Computed values

When Bi2SeS2 (space group Pnma) is calculated with r²SCAN+rVV10, the E_form is -0.4 eV per atom.

We ran r²SCAN+rVV10 on Rb2NaAu3Bi2 (space group R-3m) and found that its E_form is -0.4 eV per atom.